Simulation summary

With r2SCAN with HSE06 band edges, we obtain for a carbon atom occupying an oxygen lattice site (C_O) in anatase titanium(IV) oxide (chemical potentials referenced to the elemental phases) (remark: an unsure finite-size correction; not checked against measurements) a formation energy (E_F = E_g/2) of -0.01 eV and a stable charge state q at midgap E_F of 6 e.
Calculations on Ni on Ga's site in zinc-blende GaAs (F-43m) (with the pure elements as reservoirs) with r2SCAN with HSE06 band edges (remark: not checked against measurements) yield a formation energy (E_F = E_g/2) of 1.50 eV and a stable charge state q at midgap E_F of -1 e.
Calculations on interstitial chlorine (Cl_i) in gallium mononitride (chemical potentials referenced to the elemental phases) with rev-vdW-DF2 with HSE06 band edges (remark: a lower state may be missing; not checked against measurements) yield a formation energy (E_F = E_g/2) of 5.75 eV and a stable charge state q at midgap E_F of 1 e.
Calculations on a zirconium atom occupying a gallium lattice site (Zr_Ga) in beta-gallium sesquioxide (C2/m, No. 12) (4i Wyckoff site, 6 O neighbours, mean distance 2.00 Å, chemical potentials set to the elemental phases) with rev-vdW-DF2 with HSE06 band edges (remark: not checked against measurements) yield a formation energy (E_F = E_g/2) of -4.55 eV and a stable charge state q at midgap E_F of 1 e.
Calculations on interstitial molybdenum (Mo_i) in CuAu-ordered Ga0.5Al0.5As (ordered alloy, chemical potentials referenced to the elemental phases) with rev-vdW-DF2 with HSE06 band edges (remark: a lower state may be missing; not checked against measurements) yield a formation energy (E_F = E_g/2) of 3.27 eV and a stable charge state q at midgap E_F of 0.00 e.
With HSE, we obtain for an aluminum atom occupying a hafnium lattice site (Al_Hf) in m-hafnium(IV) oxide (chemical potentials referenced to the elemental phases) (remark: a hybrid suits this metal reservoir poorly; not checked against measurements) a formation energy (E_F = E_g/2) of 3.58 eV, a stable charge state q at midgap E_F of -1 e, a defect formation energy at the valence band maximum (q = +1) of 4.13 eV and a defect formation energy at the valence band maximum (q = -1) of 6.43 eV.
With rev-vdW-DF2 with HSE06 band edges, we obtain for Co on Cd's site in wurtzite CdS (P63mc) (with the pure elements as reservoirs) (remark: not checked against measurements) a formation energy (E_F = E_g/2) of 1.24 eV and a stable charge state q at midgap E_F of 0.00 e.
Calculations on Na on Si's site in 4H-SiC (P63mc) (on the 2a site with 4 C neighbours at a mean 1.88 Å, with the pure elements as reservoirs) with r2SCAN with HSE06 band edges (remark: not converged with the cell's size; not checked against measurements) yield a formation energy (E_F = E_g/2) of 6.90 eV and a stable charge state q at midgap E_F of 0.00 e.
With HSE, we obtain for interstitial sodium (Na_i) in alpha-aluminium trifluoride (R-3c, No. 167) (chemical potentials referenced to the elemental phases) (remark: a lower state may be missing; not checked against measurements) a formation energy (E_F = E_g/2) of -1.85 eV, a stable charge state q at midgap E_F of 1 e and a defect formation energy at the valence band maximum (q = +1) of -7.12 eV.
With r2SCAN+rVV10 with HSE06 band edges, we obtain for Er on Mo's site in 2H-MoS2 (P63/mmc) (with the pure elements as reservoirs) (remark: the guest's 4f shell is frozen; not checked against measurements) a formation energy (E_F = E_g/2) of 0.17 eV and a stable charge state q at midgap E_F of -1 e.
With r2SCAN with HSE06 band edges, we obtain for K on Si's site in α-Si3N4 (P31c) (on the 6c site with 4 N neighbours at a mean 1.74 Å, with the pure elements as reservoirs) (remark: not converged with the cell's size; not checked against measurements) a formation energy (E_F = E_g/2) of 6.83 eV and a stable charge state q at midgap E_F of -1 e.
With rev-vdW-DF2 with HSE06 band edges, we obtain for interstitial Ti in bixbyite In2O3 (Ia-3) (with the pure elements as reservoirs) (remark: a lower state may be missing; an unsure finite-size correction; not checked against measurements) a formation energy (E_F = E_g/2) of -4.90 eV and a stable charge state q at midgap E_F of 4 e.
Calculations on interstitial F in gamma-InSe (R3m) (with the pure elements as reservoirs) with rev-vdW-DF2 with HSE06 band edges (remark: a lower state may be missing; not checked against measurements) yield a formation energy (E_F = E_g/2) of -2.99 eV and a stable charge state q at midgap E_F of -1 e.
With rev-vdW-DF2 with HSE06 band edges, we obtain for interstitial phosphorus (P_i) in gallium(III) antimonide (chemical potentials referenced to the elemental phases) (remark: an unsure finite-size correction; a lower state may be missing; not checked against measurements) a formation energy (E_F = E_g/2) of 2.40 eV and a stable charge state q at midgap E_F of -1 e.
With r2SCAN with HSE06 band edges, we obtain for interstitial palladium (Pd_i) in tetragonal ordered Ge0.25Si0.75 (P-4m2, No. 115) (ordered alloy, chemical potentials referenced to the elemental phases) (remark: a lower state may be missing; not checked against measurements) a formation energy (E_F = E_g/2) of 0.84 eV and a stable charge state q at midgap E_F of 0.00 e.
Calculations on Er on W's site in 2H-WS2 (P63/mmc) (with the pure elements as reservoirs) with r2SCAN+rVV10 with HSE06 band edges (remark: the guest's 4f shell is frozen; not checked against measurements) yield a formation energy (E_F = E_g/2) of -0.15 eV and a stable charge state q at midgap E_F of -1 e.
Calculations on lead at a substitutional site (Pb_C) in cubic carbon (Fd-3m, No. 227) (chemical potentials referenced to the elemental phases) with rev-vdW-DF2 with HSE06 band edges (remark: not converged with the cell's size; not checked against measurements) yield a formation energy (E_F = E_g/2) of 17.18 eV and a stable charge state q at midgap E_F of 0.00 e.
Calculations on a chromium atom occupying a barium lattice site (Cr_Ba) in rhombohedral barium metatitanate (chemical potentials referenced to the elemental phases) with r2SCAN with HSE06 band edges (remark: not checked against measurements) yield a formation energy (E_F = E_g/2) of 3.78 eV and a stable charge state q at midgap E_F of 1 e.
Calculations on a niobium atom occupying an indium lattice site (Nb_In) in indium monoarsenide (chemical potentials referenced to the elemental phases) with r2SCAN+rVV10 with HSE06 band edges (remark: not checked against measurements) yield a formation energy (E_F = E_g/2) of 1.18 eV and a stable charge state q at midgap E_F of 1 e.
Calculations on a chlorine atom occupying an oxygen lattice site (Cl_O) in orthorhombic zirconium(IV) oxide (Pca21, No. 29) (4a site coordinated by 3 Zr and 1 O, average neighbour distance 2.23 Å, with elemental reservoirs) with rev-vdW-DF2 with HSE06 band edges (remark: not converged with the cell's size; not checked against measurements) yield a formation energy (E_F = E_g/2) of 3.45 eV and a stable charge state q at midgap E_F of 1 e.
With r2SCAN+rVV10 with HSE06 band edges, we obtain for interstitial silver (Ag_i) in 2H-tungsten(IV) selenide (chemical potentials referenced to the elemental phases) (remark: a lower state may be missing; not checked against measurements) a formation energy (E_F = E_g/2) of 2.12 eV and a stable charge state q at midgap E_F of 1 e.
Calculations on interstitial titanium (Ti_i) in zinc monoselenide (chemical potentials referenced to the elemental phases) with HSE (remark: a lower state may be missing; a hybrid suits this metal reservoir poorly; not checked against measurements) yield a formation energy (E_F = E_g/2) of 0.71 eV, a stable charge state q at midgap E_F of 2 e, a defect formation energy at the valence band maximum (q = +3) of -1.85 eV, a defect formation energy at the valence band maximum (q = +2) of -1.71 eV and a defect formation energy at the valence band maximum (q = +1) of -0.13 eV.
With rev-vdW-DF2 with HSE06 band edges, we obtain for a chlorine atom occupying a tellurium lattice site (Cl_Te) in zinc telluride (chemical potentials referenced to the elemental phases) (remark: not checked against measurements) a formation energy (E_F = E_g/2) of -0.10 eV and a stable charge state q at midgap E_F of 1 e.
Calculations on interstitial chromium (Cr_i) in hexagonal moly disilicide (chemical potentials referenced to the elemental phases) with rev-vdW-DF2 with HSE06 band edges (remark: an unsure finite-size correction; a lower state may be missing; not checked against measurements) yield a formation energy (E_F = E_g/2) of 5.97 eV and a stable charge state q at midgap E_F of -1 e.
Calculations on interstitial oxygen (O_i) in germanium (chemical potentials referenced to the elemental phases) with HSE (remark: an unsure finite-size correction; a lower state may be missing; not checked against measurements) yield a formation energy (E_F = E_g/2) of -1.08 eV, a stable charge state q at midgap E_F of 0.00 e and a defect formation energy at the valence band maximum (q = 0) of -1.08 eV.
Calculations on an yttrium atom occupying a silicon lattice site (Y_Si) in sinoite (disilicon dinitride oxide) (chemical potentials referenced to the elemental phases) with HSE (remark: a hybrid suits this metal reservoir poorly; not checked against measurements) yield a formation energy (E_F = E_g/2) of 1.29 eV, a stable charge state q at midgap E_F of -1 e, a defect formation energy at the valence band maximum (q = +3) of 1.67 eV, a defect formation energy at the valence band maximum (q = 0) of 3.58 eV and a defect formation energy at the valence band maximum (q = -1) of 4.59 eV.
Calculations on As on Se's site in α-GeSe (Pnma) (with the pure elements as reservoirs) with r2SCAN+rVV10 with HSE06 band edges (remark: not checked against measurements) yield a formation energy (E_F = E_g/2) of 0.93 eV and a stable charge state q at midgap E_F of -1 e.
Calculations on a rhodium atom occupying a silicon lattice site (Rh_Si) in zincblende Ge0.5Si0.5 (F-43m, No. 216) (chemical potentials referenced to the elemental phases) with r2SCAN with HSE06 band edges (remark: not checked against measurements) yield a formation energy (E_F = E_g/2) of 0.88 eV and a stable charge state q at midgap E_F of 0.00 e.
Calculations on Se on Si's site in FeSi-type RuSi (P213) (with the pure elements as reservoirs) with r2SCAN with HSE06 band edges (remark: an unsure finite-size correction; not checked against measurements) yield a formation energy (E_F = E_g/2) of 2.59 eV and a stable charge state q at midgap E_F of 2 e.
Calculations on a tin atom occupying a scandium lattice site (Sn_Sc) in monoclinic ordered Sc0.125Al0.875N (Cm, No. 8) (ordered alloy, chemical potentials referenced to the elemental phases) with r2SCAN with HSE06 band edges (remark: not checked against measurements) yield a formation energy (E_F = E_g/2) of 3.78 eV and a stable charge state q at midgap E_F of 1 e.
Calculations on a silicon atom occupying an aluminum lattice site (Si_Al) in aluminium nitride (chemical potentials referenced to the elemental phases) with rev-vdW-DF2 with HSE06 band edges (remark: not checked against measurements) yield a formation energy (E_F = E_g/2) of 0.68 eV and a stable charge state q at midgap E_F of 1 e.
With r2SCAN+rVV10 with HSE06 band edges, we obtain for interstitial magnesium (Mg_i) in monoclinic diarsenic triselenide (C2/m, No. 12) (chemical potentials referenced to the elemental phases) (remark: a lower state may be missing; not checked against measurements) a formation energy (E_F = E_g/2) of -1.56 eV and a stable charge state q at midgap E_F of 2 e.